| crystal | system | method | remark | log10 reaction rate (s⁻¹ per free site, from gas, 1 Torr, 25 °C) | log10 reaction rate (s⁻¹ per free site, from gas, 1 Torr, 250 °C) | log10 reaction rate (s⁻¹ per free site, from gas, 1 Torr, 600 °C) | common logarithm of the rate coefficient in s⁻¹ for crossing the barrier from the adsorbed state at 25 °C |
|---|---|---|---|---|---|---|---|
| 1 ML H on diamond(111), i.e. one H atom per top-layer C atom | etch step (*C)3CH + CH3(g) → (*C)3C• + CH4(g) (CH3• taking H), cell area 0.88 nm² | transition-state theory on HSE06-D3(BJ)//r²SCAN+rVV10 with a ωB97M-V cluster correction | r2SCAN+rVV10 missed its lab check on barriers; semilocal DFT tends to lower or remove radicals' barriers | -2.9 | 0.0 | 1.7 | 4.0 |
| Si(111), with one Cl on each top Si atom | etch step (*Si)3SiCl + NH3(g) → (*Si)3Si(NH2) + HCl(g) (NH3 replacing Cl), 1.15 nm² cell | transition-state theory on HSE06-D3(BJ)//r²SCAN+rVV10 | r2SCAN+rVV10 missed its lab check on barriers | -13.1 | -6.9 | -3.5 | -6.6 |